DFT results

rev-vdW-DF2 gives an adlayer of CH2CHCH2 on Ni/Si-terminated NiSi(010) (axes b < a < c) (1.16 nm² cell) a work function (0.9 per nm²) of 4.51 eV, a mean Bader charge per adsorbate (0.9 per nm²) of -1.73 e, a work function (2.6 per nm²) of 3.80 eV, a mean Bader charge per adsorbate (2.6 per nm²) of -1.64 e, a work function (3.5 per nm²) of 4.24 eV and a mean Bader charge per adsorbate (3.5 per nm²) of -1.42 e. r²SCAN+rVV10 predicts that Cu grown pseudomorphically on fcc Co(111) (1 atomic layer) has a work function of 5.04 eV, a shortest distance from the first layer to substrate Co of 2.52 Å, a Bader charge per atom of the first layer of -0.05 e, a magnitude of the top layer's Hirshfeld spin moment per atom of 0.02 μB and a top layer's d-band centre relative to the Fermi level of -2.69 eV. RPBE//r²SCAN+rVV10 gives NiAl(110) + 13.0 O/nm² (adsorbed on the bare surface) (lateral cell area of 0.92 nm²) (remark: a rebuilt layer, which a real surface needn't reach; r2SCAN+rVV10 missed its lab check on level shifts; r2SCAN+rVV10's magnetism here may be an artefact) a work function of 5.11 eV and a change in work function from the unmodified surface of 0.49 eV. RPBE on rescaled r²SCAN geometries gives a freestanding (110) thin film (t = 2.27 nm) of tungsten silicide [I4/mmm] (10 monolayers) (remark: this method missed its lab check on elements' work functions) a work function of 4.14 eV. PBEsol on rescaled r²SCAN geometries predicts that a freestanding (110) thin film (t = 0.68 nm) of iridium [Fm3̄m] (thickness: 5 atomic layers, adsorbate: H (ordered, top side only), coverage: 9.5 atoms/nm²) (remark: this method missed its lab check on elements' work functions) has a work function (mean of the top and bottom faces) of 5.32 eV. rev-vdW-DF2 predicts that an adlayer of atomic C on Al-terminated γ-TiAl(110) (simulation cell of 1.37 nm² in the surface plane) (remark: the surface itself rearranges) has a work function (2.2 per nm²) of 4.43 eV, a work function (11.0 per nm²) of 4.27 eV, a mean Bader charge per adsorbate (11.0 per nm²) of -2.36 e, a work function (11.7 per nm²) of 4.25 eV and a mean Bader charge per adsorbate (11.7 per nm²) of -2.39 e. rev-vdW-DF2 gives the CH₃O adsorbate layer on the Si termination of TiSi(210) (axis convention b < c < a) (simulation cell of 0.97 nm² in the surface plane) a work function (4.1 per nm²) of 3.78 eV, a mean Bader charge per adsorbate (4.1 per nm²) of -0.52 e, a work function (6.2 per nm²) of 3.24 eV, a mean Bader charge per adsorbate (6.2 per nm²) of -0.69 e, a work function (8.2 per nm²) of 2.77 eV and a mean Bader charge per adsorbate (8.2 per nm²) of -0.74 e. r²SCAN+rVV10 predicts that pseudomorphic V on Hf(0001) (3 monolayers) (remark: the slab's magnetism may be an artefact) has a work function of 3.54 eV, a shortest distance from the first layer to substrate Hf of 2.80 Å, a magnitude of the top layer's Hirshfeld spin moment per atom of 2.24 μB and a top layer's d-band centre relative to the Fermi level of 0.98 eV. PBEsol on rescaled r²SCAN geometries gives a freestanding (101̄0) thin film (t = 1.77 nm) of tungsten monocarbide [P6̄m2] (asymmetric slab of 14 atomic layers, C-terminated top surface) (remark: this method missed its lab check on elements' work functions) a work function (mean of the top and bottom faces) of 5.40 eV. PBEsol on rescaled r²SCAN geometries gives a freestanding (100) thin film (t = 0.71 nm) of cobalt disilicide [Fm3̄m] (5-layer slab, Si-terminated on both sides) (remark: this method missed its lab check on elements' work functions) a work function of 4.89 eV. RPBE on rescaled r²SCAN geometries predicts that a freestanding (110) thin film (t = 0.68 nm) of moly disilicide [I4/mmm] (thickness: 3 atomic layers, adsorbate: O (ordered, top side only), coverage: 5.6 atoms/nm²) (remark: this method missed its lab check on elements' work functions) has a work function (mean of the top and bottom faces) of 4.33 eV. RPBE on rescaled r²SCAN geometries gives an isolated [100] wire in vacuum, 0.64 nm in diameter, of elemental rhodium [Fm3̄m] (periodic cell containing 9 atoms) (remark: this method missed its lab check on elements' work functions) a work function of 4.35 eV. rev-vdW-DF2 predicts that an adlayer of dmap on Cu(111) (1.41 nm² cell, dmap: 1-dimethylamino-2-propoxide) has a work function (0.7 per nm²) of 4.06 eV, a mean Bader charge per adsorbate (0.7 per nm²) of -0.51 e, a work function (1.4 per nm²) of 3.46 eV, a mean Bader charge per adsorbate (1.4 per nm²) of -0.55 e, a work function (2.1 per nm²) of 3.12 eV and a mean Bader charge per adsorbate (2.1 per nm²) of -0.58 e. PBEsol on rescaled r²SCAN geometries predicts that an isolated [010] wire in vacuum, 0.45 nm in diameter, of Ru₂Si [Pnma] (5 atoms per unit cell, composition Ru₃Si₂) (remark: this method missed its lab check on elements' work functions) has a work function of 4.31 eV. rev-vdW-DF2 predicts that surface-bound NH₃ on the (321) facet of molybdenum (simulation cell of 1.11 nm² in the surface plane) (remark: a forced packing, past saturation) has a work function (10.8 per nm²) of 2.56 eV and a mean Bader charge per adsorbate (10.8 per nm²) of -0.13 e. RPBE on rescaled r²SCAN geometries predicts that a free-standing 1.98 nm thick (110) film of CuAl2 [I4/mcm] (19 atomic layers, both faces Al-terminated and cut 0.77 Å above the next Cu layer) (remark: this method missed its lab check on elements' work functions) has a work function of 4.21 eV.